Computed values

- Mo3Zn2N [P4132], (110) surface: r2SCAN work function 4.40 eV
- orthorhombic BeSiN2, temperature: 300: r2SCAN lattice thermal conductivity along c at 300 K by the Boltzmann equation in r2SCAN 147.63 W/(m K)